Calculated properties

CdSb₂ (No. 14) | AMSET without the carriers' screening of phonons (r²SCAN's bands fitted to HSE06's, with spin-orbit coupling) | μ_p from AMSET at 300 K and 10¹⁹ holes/cm³: 176 cm²/Vs